DFT results

2H-MoS2 in P63/mmc, Re on Mo's site next to a vacancy of S, 2H polytype, at the measured lattice, charge +1 by r²SCAN (remark: such values missed their lab check, which had only other elements) -> mean S 2p BE shift vs. defect-free bulk in the initial-state approximation (2 atoms 4.0 Å from the defect centre, lower-valued of 2 groups at this distance) 0.40 eV, S 2p BE(defective) − BE(pristine), initial state only, single atom, higher-valued of 2 kinds of site at 4.0 Å from the defect centre 0.51 eV, Mo 3d EB(defective) − EB(pristine) in the initial-state picture for an atom 4.0 Å from the defect centre 0.40 eV, Mo 3d EB(defective) − EB(pristine) in the initial-state picture for an atom 4.1 Å from the defect centre 0.39 eV